DFT results

With DFT (PBEsol), we obtain for an ultrathin sheet of nickel(II) bromide (NiBr2) a CBM depth below vacuum of 5.17 eV.

Calculations on an ultrathin sheet of Pd2 S2 Se1 Te1 (+2% biaxial strain in its plane) with PBE0@PBE (remark: doubtful) yield a CBM depth below vacuum of 4.03 eV.

Calculations on a sheet of WSSe (-1.5% biaxial strain in its plane) with PBE0@PBE (remark: doubtful) yield a CBM depth below vacuum of 2.65 eV.

With revPBE, we obtain for an ultrathin sheet of S3 Se1 Sn2 a CBM depth below vacuum of 5.15 eV.

With DFT (r2SCAN), we obtain for an ultrathin sheet of Ge4 H4 I1 N1 (remark: doubtful) a CBM depth below vacuum of 3.34 eV.

With DFT (r2SCAN), we obtain for an ultrathin sheet of In4 S1 Se2 Te1 (remark: doubtful) a CBM depth below vacuum of 4.14 eV.

With DFT-LDA, we obtain for an ultrathin sheet of Sb2 Sn1 Te4 (+1.6% biaxial strain in its plane) a CBM depth below vacuum of 4.70 eV.

With HSE06@PBE, we obtain for an ultrathin sheet of Bi3 Sb1 Te6 (+2.4% uniaxial strain along a shortest lattice vector) a CBM depth below vacuum of 4.44 eV.

With DFT (PBE), we obtain for an ultrathin sheet of Mo1 S6 Ti1 W1 (-0.5% uniaxial strain in its plane, at right angles to a shortest lattice vector) a CBM depth below vacuum of 5.78 eV.

With r2SCAN+D3(BJ), we obtain for an ultrathin sheet of Ga5 In1 Te6 (+1.2% biaxial strain in its plane) a CBM depth below vacuum of 3.59 eV.

Calculations on an ultrathin sheet of Ge1 Sc2 Se4 with DFT (r2SCAN) (remark: doubtful) yield a CBM depth below vacuum of 4.96 eV.

Calculations on a sheet of MoO3 (+3% biaxial strain in its plane) with DFT-LDA yield a CBM depth below vacuum of 6.90 eV.